DFT results

* CsFeMo₂O₈ (space group P3̄): r2SCAN+rVV10 (remark: not the ground state) largest on-site spin moment 4.076 Bohr magnetons